First-principles data

Fe$_{0.8}$P$_{0.13}$C$_{0.07}$ metallic glass was studied in r²SCAN (remark: a learned potential made the glass; this method failed its lab check), where its vibrational thermal conductivity at 300 K equals 0.89 W/(m K). Co$_{0.63}$Fe$_{0.13}$Cr$_{0.05}$B$_{0.19}$ metallic glass was studied in r²SCAN (remark: a learned potential made the glass; this method failed its lab check), where its vibrational thermal conductivity at 300 K equals 0.90 W/(m K). Fe$_{0.55}$Zr$_{0.08}$B$_{0.19}$P$_{0.18}$ metallic glass was studied in r²SCAN (remark: a learned potential made the glass; this method failed its lab check), where its vibrational thermal conductivity at 300 K equals 0.70 W/(m K). Co$_{0.75}$Fe$_{0.12}$P$_{0.13}$ metallic glass was studied in r²SCAN (remark: a learned potential made the glass; some cells are partly ordered; this method failed its lab check), where its vibrational thermal conductivity at 300 K equals 0.98 W/(m K). Within r²SCAN, amorphous Fe65B35 (remark: a learned potential made the glass; this method failed its lab check) is found to have a vibrational thermal conductivity at 300 K of 0.84 W/(m K). Ni$_{0.82}$La$_{0.12}$P$_{0.06}$ metallic glass was studied in r²SCAN (remark: a learned potential made the glass; this method failed its lab check), where its vibrational thermal conductivity at 300 K equals 0.63 W/(m K). Within r²SCAN, Fe$_{0.45}$W$_{0.14}$Mn$_{0.12}$B$_{0.29}$ metallic glass (remark: a learned potential made the glass; this method failed its lab check) is found to have a vibrational thermal conductivity at 300 K of 0.65 W/(m K). Within r²SCAN, Co$_{0.49}$Fe$_{0.25}$B$_{0.26}$ metallic glass (remark: a learned potential made the glass; this method failed its lab check) is found to have a vibrational thermal conductivity at 300 K of 0.92 W/(m K). Fe$_{0.86}$B$_{0.14}$ metallic glass was studied in r²SCAN (remark: a learned potential made the glass; this method failed its lab check), where its vibrational thermal conductivity at 300 K equals 0.97 W/(m K). Within r²SCAN, Fe-Ni-B metallic glass (40 at.% Ni and 20 at.% B, balance Fe) (remark: a learned potential made the glass; this method failed its lab check) is found to have a vibrational thermal conductivity at 300 K of 0.92 W/(m K). Within r²SCAN, Fe$_{0.65}$Co$_{0.17}$Nb$_{0.13}$Zr$_{0.05}$ metallic glass (remark: a learned potential made the glass; some cells are partly ordered; this method failed its lab check) is found to have a vibrational thermal conductivity at 300 K of 0.85 W/(m K). amorphous Fe70B17Si13 was studied in r²SCAN (remark: a learned potential made the glass; this method failed its lab check), where its vibrational thermal conductivity at 300 K equals 0.92 W/(m K). Fe$_{0.87}$B$_{0.13}$ metallic glass was studied in r²SCAN (remark: a learned potential made the glass; this method failed its lab check), where its vibrational thermal conductivity at 300 K equals 0.94 W/(m K). Within r²SCAN, amorphous Fe73Si14Zr13 (remark: a learned potential made the glass; this method failed its lab check) is found to have a vibrational thermal conductivity at 300 K of 0.75 W/(m K). Within r²SCAN, Co$_{0.77}$Ta$_{0.14}$P$_{0.09}$ metallic glass (remark: a learned potential made the glass; some cells are partly ordered; this method failed its lab check) is found to have a vibrational thermal conductivity at 300 K of 0.70 W/(m K). Within r²SCAN, Fe$_{0.59}$Cr$_{0.09}$B$_{0.32}$ metallic glass (remark: a learned potential made the glass; this method failed its lab check) is found to have a vibrational thermal conductivity at 300 K of 0.89 W/(m K). Within r²SCAN, Fe$_{0.71}$B$_{0.29}$ metallic glass (remark: a learned potential made the glass; this method failed its lab check) is found to have a vibrational thermal conductivity at 300 K of 0.86 W/(m K). Within r²SCAN, Co$_{0.84}$Nb$_{0.16}$ metallic glass (remark: a learned potential made the glass; some cells are partly ordered; this method failed its lab check) is found to have a vibrational thermal conductivity at 300 K of 0.93 W/(m K). Co$_{0.63}$Zr$_{0.14}$Y$_{0.12}$Fe$_{0.11}$ metallic glass was studied in r²SCAN (remark: a learned potential made the glass; this method failed its lab check), where its vibrational thermal conductivity at 300 K equals 0.71 W/(m K). Co$_{0.91}$Nb$_{0.07}$Zr$_{0.02}$ metallic glass was studied in r²SCAN (remark: a learned potential made the glass; this method failed its lab check), where its vibrational thermal conductivity at 300 K equals 0.94 W/(m K).